DFT results

When MnAu2Ga [Fm-3m] (on the lattice of MnRh2Ga) is calculated with PBEsol+DMFT, the largest long-lived d-shell local moment in the paramagnetic state is 3.411 μB and the highest instantaneous on-site magnetic moment of the d electrons is 3.561 μB.
We ran HSE06+D3 on orthorhombic Br3 O1 P1 [#31] and found that its me* is 1.23 m_e.
When monoclinic Bi1 S3 Sc1 Se2 Sn2 [#8] (+2.4% isotropic strain within the (001) plane) is calculated with HSE, the volume is 28.1 A^3/atom.
We ran DFT-LDA on tetragonal intermetallic Ir4Rh5Ni [#123] and found that its average DOS within approximately ±0.2 eV of the Fermi level is 1.261 states/eV per atom.